DFT results

DFT-r2SCAN predicts that La3GaO6 (Cmc21, #36) (remark: without LO-TO splitting) has a highest Γ-point phonon frequency of 636 cm⁻¹.

r2SCAN+U gives Co2Mn3O8 (Pmn21, #31) a crystal density of 5.18 g/cc and a decomposition energy (negative if stable) of -9 meV per atom. Experiment gives it a density of 5.13 g/cm³ (orthorhombic).

DFT-r2SCAN predicts that CaNi2F6 (P-31m, #162) has a theoretical electronic band gap of 3.4 eV.

r2SCAN+rVV10 predicts that SrAlSiH (P3m1, #156) has an incompressibility of 57 GPa.

DFT-r2SCAN predicts that a (100)-oriented GeW2O8 surface (P2/c, #13) (remark: perhaps lowered by a distortion) has a surface formation energy of 0.6 J m-2.

DFT-r2SCAN predicts that Ca3Ir (Pnma, #62) has a mean atomic volume of 29 Å³ per atom.

the study of a defect (r2SCAN, against HSE06's band edges) predicts that Co_Al in Ga7AlP8 (F-43m, #216) has a defect formation energy at mid-gap under the most favorable growth conditions of 1.10 eV and a formation energy of the defect on its preferred site (Fermi level at midgap, most favourable chemical potentials) of 1.10 eV.

DFT-r2SCAN gives Mn3Co4Sn (I4/mmm, #139) a transport spin polarization (negative if minority spins dominate) of 88 %, a lowest plasma frequency ω_p along any direction of 2.76 eV, a max. eigenvalue of the ω_p tensor of 3.00 eV, a ρλ figure of merit of 15.8 10⁻¹⁶ Ω m², a resistivity–mean free path product along the most favorable axis of 15.8 10⁻¹⁶ Ω m² and a resistivity × electron MFP, worst axis of 15.8 10⁻¹⁶ Ω m².

DFT-HSE06 gives Mg5VO6 (C2/m, #12) a theoretical electronic band gap of 3.3 eV.

DFT-HSE06 predicts that PrMoO4Br (C2/m) (remark: 4f levels left out) has a theoretical electronic band gap of 3.1 eV.

DFT-r2SCAN predicts that a (1-21)-oriented Pt2Cu13 surface (P-1, #2) has a work function of 4.9 eV.

RPBE gives a (10-10)-oriented D019 Mn3Ga surface an E_ads(O) from RPBE of -0.92 eV, an E_ads(N) from RPBE of -1.22 eV and a DFT-RPBE ΔΔE_ads(N − O) of -0.304 eV.

HSE06 with spin-orbit coupling gives MgHg2S3 (Imm2, #44) a minimum direct gap minus fundamental gap from HSE06 with spin-orbit coupling of 0.00 eV and a spin–orbit lowering of the HSE06 gap E_g of 0.01 eV.

DFT-r2SCAN gives KTi4S8 (R-3m, #166) a shear modulus μ of 18 GPa and a Young's modulus E of 43 GPa.

r2SCAN+rVV10 predicts that Si2Te (Pmmn, #59) has an energy per unit area required to peel a layer from the bulk of 26.9 meV/Å^2, an IP of the freestanding monolayer of 4.057 eV, a total magnetic moment per area of an isolated single layer of 0 μB per nm², a theoretical band gap shift of the free-standing single layer relative to the bulk of 0.00 eV and a vacuum level difference across the freestanding monolayer of 0.00 eV.

DFT-r2SCAN predicts that Fe6CoGe (R-3m, #166) has a mean atomic volume of 12 Å³ per atom.